DFT results

PBE run on tetragonal Hf3ZrO8 in P-4m2, neutral vacancy on the Zr sublattice (VZr), 48-atom cell, from the pure elements (remark: doubtful) finished: formation energy = 15.90 eV
SevenNet-0 (machine-learned potential) run on tetragonal barium iron arsenide, neutral vacancy on the Ba sublattice (VBa), 25-atom cell, from the pure elements finished: formation energy = 2.59 eV
r2SCAN+D4 run on In4Te3 in R-3m, neutral In vacancy (next to 6 Te), 28-atom cell, In-rich (remark: doubtful: it includes the strain energy of another functional's geometry) finished: formation energy = 0.33 eV
SevenNet-0 (machine-learned potential) run on cubic MgZn3O4 in Pm-3m, neutral antisite Zn on the Mg sublattice (ZnMg), 32-atom cell, from the pure elements finished: formation energy = 2.89 eV
MACE-MPA-0 (machine-learned potential) run on rhombohedral GaBSb2 in R3m, neutral vacancy on the Ga sublattice (VGa), 28-atom cell, from the pure elements finished: formation energy = 0.25 eV
PET-OMat-S (machine-learned potential) run on WZ aluminium arsenide, neutral vacancy on the As sublattice (VAs), 36-atom cell, As-rich finished: formation energy = 3.73 eV
LDA run on As in Cmce, neutral As vacancy, 24-atom cell, from the pure elements (remark: doubtful: it includes the strain energy of another functional's geometry) finished: formation energy = 1.63 eV
PBEsol run on rock-salt indium mononitride in Fm-3m, neutral O at an interstitial site (O_i), 32-atom cell, N-rich finished: formation energy = 0.27 eV
PBEsol run on trigonal Cu2InGaO4 in P-3m1, neutral vacancy on the Ga sublattice (VGa), 32-atom cell, from the pure elements finished: formation energy = 6.46 eV
PBEsol run on triclinic Te11Se in P1, neutral O at an interstitial site (O_i), 36-atom cell, Te-rich finished: formation energy = -0.43 eV
LDA run on VTi3Si4 in Pmmm, neutral Si-on-V antisite, 32-atom cell, from the pure elements (remark: doubtful: it includes the strain energy of another functional's geometry) finished: formation energy = 0.77 eV
PBE run on orthorhombic Cs2Ni3Se4 in Fmmm, neutral Ni self-interstitial (Ni_i), 36-atom cell, from the pure elements finished: formation energy = 1.72 eV
PET-OMat-S (machine-learned potential) run on trigonal ScGa2AlN4 in P3m1, neutral antisite Ga on the Sc sublattice (GaSc), 32-atom cell, from the pure elements finished: formation energy = 2.18 eV
PBE run on PtHg4 in Im-3m, neutral Hg vacancy, 25-atom cell, Hg-rich finished: formation energy = 0.95 eV
PBEsol run on trigonal Na3Cl2I in P-3m1, neutral H at an interstitial site (H_i), under +2.4% of biaxial strain in the (0001) plane (on the ordered crystal's own axes), 24-atom cell, from the pure elements (remark: doubtful: it includes the strain energy of another functional's geometry) finished: formation energy = 2.03 eV
r²SCAN run on trigonal ScInGa2Se6 in P-3m1, neutral In self-interstitial (In_i), 40-atom cell, from the pure elements (remark: doubtful: it includes the strain energy of another functional's geometry) finished: formation energy = -1.87 eV